Calculated properties

Crystal & Symmetry & Case & Method & Remark & Result \\
\hline
orthorhombic NaSbSeTe & Pmn21 & freestanding sheet, 1 monolayer & HSE06 & doubtful: the k-mesh, or the interpolation on it, may be too coarse & calculated bandgap 0.5 eV \\
tetragonal AuTlSe2 (gold thallium selenide) & I-4m2 & (100) slab, slab thickness = 9.1 Å & LDA & doubtful: the cells may differ in a second way, such as a distortion that only some of them made, so their differences needn't come from the stated change & electronic density of states near the Fermi level (within about 0.2 eV) 0.403 states/eV per atom \\
cubic Na3AuO (sodium gold oxide) & Pm-3m & - & r2SCAN & - & me* 0.27 m_e \\
tetragonal SnSi3 (tin silicide) & P-4m2 & Li_{i}^0 center, 32-atom cell, Si-rich growth conditions & PBE & - & E_f 0.1 eV \\
Hf2Ta3 & C2/m & (100) surface, 13.8 Å film & LDA & - & electronic density of states near the Fermi level (within about 0.2 eV) 1.192 states/eV per atom \\
tetragonal GdFe2Sb2 (gadolinium iron antimonide) & I4/mmm & (101) slab, slab thickness = 7.5 Å & PBE & - & surface energy 0.5 J/m2 \\
SiGeO4 & P-421m & (100) surface, 6.5 Å film & PBE & - & surface energy 0.8 J/m2 \\
CuAu-I GaAlAs2 & - & Cd_{Al} center, 1 in every 8 substituted & r2SCAN & - & lattice constant a 4.034 Å; unit cell dimension c 5.704 Å; average bond length at the dopant site (4 nearest neighbors) 2.589 Å; change in average atomic volume 1.199 % \\
(11-20) rhombohedral Pd-Zn-Al compound PdZnAl4 surface & R-3m & slab thickness = 4.2 Å & PBEsol & - & surface energy 1.3 J/m2 \\
(110) orthorhombic LiGe2N3 surface & Cmc21 & slab thickness = 14.3 Å & r2SCAN & - & nearest-neighbor distance averaged over all atoms 1.842 Å; film thickness measured between the outermost atomic centers 12.84 Å; shortest interatomic distance d_min 1.751 Å \\
rhombohedral ZnMgSi2O6 & R3 & V_{O}^0 center (next to 1 Mg and 2 Si), 40-atom simulation cell, with respect to the elemental phases & SevenNet-l3i5 (machine-learned potential) & - & E_f 6.8 eV \\
tetragonal cadmium chromium selenide (CdCr2Se4) & I41/amd & - & mBJ & - & largest atomic spin magnetic moment 2.872 Bohr magnetons \\
cubic Cs2NaFeF6 (cesium sodium iron fluoride) & Fm-3m & (110) slab, slab thickness = 12.3 Å & LDA+U & doubtful: it includes the strain energy of another functional's geometry & surface energy 0.6 J/m2 \\
hexagonal La-Ni-Al compound LaNi4Al & P-6m2 & Sn_{Al} center, 1 in every 6 substituted & PBEsol & - & substitution energy 0.6 eV \\
In6TeS5 & - & sheet & HSE06@PBE & doubtful & electron affinity 4.1 eV \\
monoclinic Ba2MnO3 (barium manganese oxide) & C2/c & V_{Mn}^0 center, 24-atom supercell & PBEsol+U & not the ground state & total magnetization of the cell 13 Bohr magnetons; largest atomic spin magnetic moment 4.382 Bohr magnetons \\